CuBiO3 [Pnma], (1 0 0) facet, t_film = 13.2 Å | DFT (r2SCAN) | work function φ 5.2 eV
CoPtNi2 [P4mm], (1 1 0) facet, t_film = 3.7 Å | DFT (r2SCAN) | work function φ 5.1 eV